PBE+D3(BJ) run on Al2TeSe, isolated sheet (remark: doubtful) finished: EA = 3.4 eV
GGA-PBE run on trigonal LiBSe2 (P3m1, no. 156), (11-20) face, d_slab = 8.8 Å finished: EA = 3.1 eV
LDA run on monoclinic AgCuF4 (P21/c, no. 14), (001) face, d_slab = 5.3 Å finished: EA = 6.9 eV
GGA-PBEsol run on rhombohedral Cd3Zn2S3Se2 (R3m, no. 160), (11-20) face, d_slab = 6.1 Å finished: EA = 4.0 eV
GGA-PBEsol run on orthorhombic Zn2SSe (Pmc21, no. 26), (010) face, d_slab = 13.7 Å finished: EA = 4.2 eV
r²SCAN run on silicon-I, (001) face, H-terminated 8.2 Å slab finished: EA = 3.6 eV
GGA-PBE run on galena (lead sulfide) (Fm-3m, no. 225), (110) face, d_slab = 16.7 Å finished: EA = 3.5 eV; vs expt.: PbS (Fm-3m): electron affinity 4.6 eV (300 K)
r2SCAN+rVV10 run on rhombohedral lanthanum oxyfluoride, (0001) face, d_slab = 20.1 Å finished: EA = 1.4 eV
GGA-PBE run on AlVC2 (R3m), (11-20) surface, 6.5 Å film finished: EA = 3.9 eV
r²SCAN run on tetragonal In3As2Sb (I-4m2, no. 119), (100) face, d_slab = 8.8 Å finished: EA = 4.0 eV
HSE06@PBE run on zinc-blende cadmium sulfide, (110) face, d_slab = 6.2 Å finished: EA = 3.9 eV; vs expt.: CdS (P63mc): electron affinity 4.5 eV (approximate value)
PW91 run on anatase-type zirconia, (110) face, d_slab = 7.1 Å finished: EA = 2.7 eV; vs expt.: ZrO2 (phase not stated): electron affinity 2.5 eV
PW91 run on aluminum nitride, (110) slab, approx. thickness 11 Å, Ga instead of the outermost Al finished: EA = 3.4 eV
LDA run on α-cristobalite-like carbon dioxide (P41212, no. 92), (100) face, d_slab = 4.1 Å finished: EA = 3.3 eV
GGA-PBE run on monoclinic Sc5InN6 (C2/m, no. 12), (100) face, d_slab = 9.6 Å finished: EA = 2.9 eV
GGA-PBE run on sinoite (disilicon dinitride oxide), (110) face, d_slab = 14.2 Å finished: EA = 3.0 eV